Simulation summary

W2VCrN4 in Pmm2 was studied in SCAN, where its density of states within about 0.4 eV of the Fermi energy equals 0.515 states/eV per atom.